Computed values

## PbFCl-type CeOCl (P4/nmm), neutral Li interstitial, 24-atom cell, from the pure elements
PBEsol results
formation energy: 1.19 eV

## Mg3Zn8Sn (P3m1), neutral Zn vacancy (V_Zn) (site 2 of 4), 36-atom cell, from the pure elements
PBEsol results
formation energy: 0.39 eV

## Sc4AsTe4 (C2/m), neutral Sc vacancy (next to 2 As and 4 Te), 27-atom cell, from the pure elements
HSE06 results
remark: doubtful: it includes the strain energy of another functional's geometry
formation energy: 2.50 eV

## Ir2Ni (Pnma), neutral Ni vacancy (V_Ni), 24-atom cell, Ir-rich
HSE06 results
remark: doubtful: it includes the strain energy of another functional's geometry
formation energy: 2.20 eV

## BeCdGe2As4 (I-4), neutral antisite As on the Cd sublattice (As_Cd), 32-atom cell, from the pure elements
PBEsol results
remark: doubtful
formation energy: 1.75 eV

## InGa6Sb7 (P1), neutral Ga vacancy (V_Ga) (site 5 of 6), 28-atom cell, from the pure elements
PBEsol results
formation energy: 1.99 eV

## Y5InSe4 (I4/m), neutral antisite In on the Y sublattice (In_Y) (next to 2 In and 4 Se), 30-atom cell, from the pure elements
r2SCAN results
formation energy: 2.49 eV

## TiNb3 (Fm-3m), neutral Nb vacancy (V_Nb) (next to 4 Nb and 4 Ti), 32-atom cell, Ti-rich
LDA results
remark: doubtful: it includes the strain energy of another functional's geometry
formation energy: 2.83 eV